{"formula": "tetragonal LaCuOSe(100) covered by orthorhombic Zn₂SnO₄(010) [spinel (110)]", "xc": "r²SCAN+rVV10", "work of interfacial separation [J m⁻²]": 1.44, "minimum atom–atom distance between film and substrate [Å]": 2.05, "interfacial dipole [eV]": 0.906}
{"formula": "tetragonal Ba₃TiS₅(001) covered by body-centered tetragonal In(001)", "xc": "r²SCAN+rVV10", "remark": "this method failed a lab check: work of separation", "work of interfacial separation [J m⁻²]": 0.647}
{"formula": "cubic ScPt₃(111) covered by hexagonal WC(112̄0)", "xc": "r²SCAN+rVV10", "work of interfacial separation [J m⁻²]": 4.90, "minimum atom–atom distance between film and substrate [Å]": 2.18, "work function of WC minus that of ScPt₃ [eV]": -0.192}
{"formula": "SiC(110) (F4̄3m) covered by rhombohedral CuAlO₂(011̄2)", "xc": "r²SCAN+rVV10", "work of interfacial separation [J m⁻²]": 2.00, "minimum atom–atom distance between film and substrate [Å]": 1.68, "interfacial dipole [eV]": -0.789}